| Formula | Symmetry | Case | Functional | Result |
|---|---|---|---|---|
| AuCuO4F2 | C2 | - | PBE+D3 | computed smallest direct gap 0.837 eV |
| rock-salt ZnO | Fm-3m | neutral O vacancy, 32-atom cell, O-rich | MACE-MPA-0 (machine-learned potential) | formation enthalpy 4.66 eV |